Simulation summary

1. aqueous equilibrium [HfCl(OH)(H2O)6]²⁺ + Cl⁻ + H⁺ ⇌ [HfCl2(H2O)5]²⁺ + 2 H2O: PBE0-D3(BJ)/SMD//B3LYP-D4 with no outer waters and a literature proton hydration energy (remark: not checked against measurements, and ωB97M-V/SMD's mean absolute error on binding constants is 8.1 log units) log K at 25 °C 4.4